First-principles data

K2(OH)Br [No. 11], (012) surface, outermost layer KHBr, subsurface O, from the bulk band edges; HSE06; ionization energy 6.1 eV
CaScO(BO3) [No. 62], interstitial Ca diffusion, ion charge: 2, path: the easiest that leads in all three directions; r²SCAN on a learned potential's paths; activation energy for migration in all three dimensions 0.85 eV